copper (space group Fm-3m), brittle cleavage along a (111) sheet of Bi solutes occupying Cu lattice sites, 4.52 Bi atoms/nm² (1 per 4 primitive surface cells), charge-neutral supercell, cleaved between atomic layers 2.06 Å apart | r2SCAN (remark: the guests by themselves already part the crystal) | traction (at a rigid opening of 2.2 Å): 1.42 GPa
α-quartz SiO2 (space group P3221), Cd on Si's site, net spin 0 μB at charge 0 and 1 μB at charge -1 | DD-r2SCAN (remark: it has rearranged away from the named sites) | transition level above valence band (0/-1): 4.12 eV | transition level below conduction band (0/-1): 6.46 eV
bare (100)-oriented silicon surface with asymmetric dimers in a primitive (2×2) pattern, N atom (bonded to N and C, and to Si of the surface) of intact adsorbed benzotriazole, adsorbed at an areal density of 0.85/nm² | r2SCAN on r2SCAN+rVV10 geometries | Bader charge of N (ground state): -1.00 e
m-HfO2 (-111) slab in vacuum (P21/c, 5 cation layers), both surfaces substituted, each with 1 × (3 O → 2 N) per 44 Å² | r2SCAN+rVV10 (remark: not checked against measurements) | mean bond length in cation layer 1 (counted from the surface, mean of both faces): 2.123 Å | mean bond length in cation layer 2 (counted from the surface, mean of both faces): 2.127 Å | mean bond length in cation layer 3 (counted from the surface, mean of both faces): 2.124 Å
ruthenium (space group P63/mmc), N–N interstitial–interstitial complex, supercell of 96 sites, d(N–N) = 4.31 Å, no host neighbors in common, CN(N–Ru) = 6 each | r2SCAN (remark: not checked against measurements; may not be converged with the k-mesh) | binding energy (positive if they attract): 0.007 eV
gaseous MoOCl(OiPr)⁺, doublet, cation of: chloro(isopropoxo)oxomolybdenum | ωB97X-D3(BJ) | shortest Mo-O distance (center to ligand): 1.632 Å | longest Mo-O distance (center to ligand): 1.761 Å | Mo-Cl distance: 2.192 Å | smallest Cl-Mo-O angle: 113 degrees | largest Cl-Mo-O angle: 117 degrees | O-Mo-O angle: 112 degrees
rhodium (space group Fm-3m), interstitial nitrogen (N_i) diffusion, exposed to NH3 and H2 at 1 bar each, extrapolated from infinite dilution, ignoring compound formation | RPBE + harmonic transition-state theory on rescaled r2SCAN geometries and vibrations (remark: the same calculation in r2SCAN missed its lab check on diffusivities) | log10 of the permeability in atoms/(m s) (100 °C): -25.0 | log10 of the permeability in atoms/(m s) (400 °C): -3.2 | log10 of the permeability in atoms/(m s) (800 °C): 7.1
surface reaction Ti(HI)(NH)I_ads → Ti(NH)I_ads + HI_ads at the N/Ti-terminated (100) surface of TiN | optB88-vdW//rev-vdW-DF2 (remark: the same calculation in rev-vdW-DF2 missed its lab check; the top lies below the separated reactants or products) | activation barrier from the adsorbed reactant: 0.27 eV
m-Hf0.5Zr0.5O2 (010) slab in vacuum (P21/c, 8 cation layers), clean surfaces, Hf and Zr occupying alternate lattice planes | r2SCAN+rVV10 (remark: not checked against measurements) | mean cation Bader charge in cation layer 7 (counted from the face with the higher vacuum level): 2.65 e | mean cation Bader charge in cation layer 8 (counted from the face with the higher vacuum level): 2.62 e
Al(110) substrate with a pseudomorphic Co coating, θ = 3 ML | r2SCAN+rVV10 (remark: two layers have merged into one denser, buckled layer; a form with a torn or sheared substrate is lower) | work function: 4.79 eV | shortest distance from the first layer to substrate Al: 2.35 Å | magnitude of the top layer's Hirshfeld spin moment per atom: 2.04 μB | top layer's d-band centre relative to the Fermi level: -1.92 eV
iridium (space group Fm-3m), H interstitial at the (111) ISF | r2SCAN (remark: not checked against measurements) | segregation energy (on the lowest site in the fault, negative if bound): -0.018 eV
polar orthorhombic (Pca21) Hf0.5Zr0.5O2 with Zn on 3.12% of the cation sites and compensating vacancies on 1.56% of the O sites, (001)-oriented film at +2% biaxial strain, single Zr16Hf15ZnO63 special quasirandom structure | LDA (remark: not checked against measurements) | mean static permittivity (at fixed strain): 24.8 | static permittivity normal to the film (at fixed strain): 25.3 | mean optical permittivity: 5.28 | static permittivity along the long axis a (at fixed strain): 21.3 | static permittivity along b (at fixed strain): 27.7 | static permittivity along the polar axis c (at fixed strain): 25.3